{"compound": "θ-aluminum oxide", "system": "complex formed by a Ga-for-Al substitution and a N-for-O substitution, 0 charge state, total spin 1/2, 4-coordinate Al site (average Al–O distance 1.77 Å) and 3-coordinate O site (average O–Al distance 1.79 Å), approximate point group C1", "method": "hybrid DFT (HSE06)", "total spin population on the Al atoms [electrons]": 0.00, "total spin population on the Ga atoms [electrons]": 0.00, "total spin population on the N atoms [electrons]": 0.86, "total spin population on the O atoms [electrons]": 0.14}